glassy As–Se (20 at.% As and 80 at.% Se) by DFT-r2SCAN (remark: a learned potential made the glass) => DC dielectric constant 9.56
glassy Si0.54Ge0.19B0.15Zn0.12O1.805 by r2SCAN+rVV10 (remark: a learned potential made the glass) => volumetric mass density 2.792 g/cc, E 53.3 GPa, ⟨CN_cation⟩ 3.85, mean nearest-neighbour bond distance 1.658 Å, energy of formation -2.50 eV per atom
glassy SiH (atomic ratio Si:H = 60:40, density 2.170 g/cm³) by r2SCAN+rVV10 (remark: a learned potential made the glass) => E 85.6 GPa, mean coordination number 4.01, mean nearest-neighbour bond distance 2.316 Å, energy of formation 0.215 eV per atom, pressure P 6.3 GPa
amorphous Zr72Hf19Al9 oxynitride with 40% N by DFT-r2SCAN (remark: a learned potential made the glass) => DC dielectric constant 26.1
glassy Hf0.62Si0.19Mg0.13Al0.06O1.84 by r2SCAN with HSE06's shift (remark: a learned potential made the glass) => calculated band gap energy by the Tauc method 5.69 eV, index of refraction at 633 nm 1.923
glassy Al0.5Si0.41La0.09O1.705 by DFT-r2SCAN (remark: a learned potential made the glass) => ΔEf -3.089 eV per atom
amorphous Sn55Zn25Si20 oxide by r2SCAN with HSE06's shift (remark: a learned potential made the glass) => index of refraction at 633 nm 1.935
glassy Si–N (91 at.% Si and 9 at.% N, density 2.375 g/cm³) by DFT-r2SCAN (remark: a learned potential made the glass) => DC dielectric constant 15.4
glassy Hf0.58Si0.25Al0.11Ti0.06O1.945 by r2SCAN+rVV10 (remark: a learned potential made the glass) => volumetric mass density 6.553 g/cc, E 120 GPa, ⟨CN_cation⟩ 5.42, mean nearest-neighbour bond distance 1.977 Å, energy of formation -3.42 eV per atom
44.7Bi2O3·37.4ZrO2·17.9Ta2O5 glass by r2SCAN with HSE06's shift (remark: a learned potential made the glass) => calculated band gap energy by the Tauc method 3.80 eV, index of refraction at 633 nm 2.269
glassy AlSiOxNy (Al:Si = 51:49, O:N = 51:49) by r2SCAN with HSE06's shift (remark: a learned potential made the glass) => calculated band gap energy by the Tauc method 4.89 eV, index of refraction at 633 nm 1.840
glassy Zn0.68Ga0.24Ge0.08O1.2 by r2SCAN with HSE06's shift (remark: a learned potential made the glass) => index of refraction at 633 nm 1.948
glassy Ge0.17Se0.83 by r2SCAN+rVV10 (remark: a learned potential made the glass) => volumetric mass density 4.158 g/cc, E 11.9 GPa, mean coordination number 2.34, mean nearest-neighbour bond distance 2.371 Å, energy of formation -0.0684 eV per atom
glassy SiTiOxNy (Si:Ti = 93:7, O:N = 77:23) by a learned potential => volumetric mass density 2.503 g/cc, atomic number density ρ0 73.44 atoms/nm³, ⟨CN_cation⟩ 4.031
glassy B0.65Al0.35O1.5 by r2SCAN+rVV10 (remark: a learned potential made the glass) => volumetric mass density 2.225 g/cc, E 56.6 GPa, ⟨CN_cation⟩ 3.53, mean nearest-neighbour bond distance 1.560 Å, energy of formation -2.73 eV per atom
glassy ZrHfSiOxNy (Zr:Hf:Si = 81:14:5, O:N = 65:35) by r2SCAN with HSE06's shift (remark: a learned potential made the glass) => calculated band gap energy by the Tauc method 3.39 eV, index of refraction at 633 nm 2.415